DFT-HSE06 run on CrLa3N5 (I4/mcm, no. 140), (101) surface plane, terminated by half a plane of N, with N and La beneath, from the bulk band edges finished: VBM depth below vacuum = 4.14 eV
DFT-HSE06 run on Sr3Sc2O5Te (P4/mmm), (102) surface, ending in half a plane of Sr over O, from the bulk band edges finished: VBM depth below vacuum = 3.58 eV
DFT-r2SCAN run on huntite-type yttrium gallium borate, (01-12) surface plane, O-terminated, with GaBO (out of YGaB2O2), O and O beneath, from the bulk band edges finished: VBM depth below vacuum = 7.70 eV
DFT-r2SCAN run on LaSiP3 (P21/c, no. 14), (102) surface plane, terminated by 0.5 P (out of SiP), with La, P, SiP0.5 (out of SiP) and P beneath, from the bulk band edges finished: VBM depth below vacuum = 4.43 eV
r2SCAN+U run on CoCa5O6 (C2/m, no. 12), (111) surface plane, Ca2O2-terminated, with CaCoO2 beneath, from the bulk band edges finished: VBM depth below vacuum = 4.08 eV
DFT-r2SCAN run on CdAsP (I212121, no. 24), (011) surface plane, terminated by half a plane of Cd, with As beneath, from the bulk band edges finished: VBM depth below vacuum = 4.26 eV
r2SCAN+U run on VKCs2F6 (R-3m, no. 166), (10-11) surface plane, terminated by half a plane of K, with Cs beneath, from the bulk band edges finished: VBM depth below vacuum = 2.80 eV
DFT-HSE06 run on Mg2PdF8 (C2/m), (11-1) surface, ending in F over F, from the bulk band edges finished: VBM depth below vacuum = 11.56 eV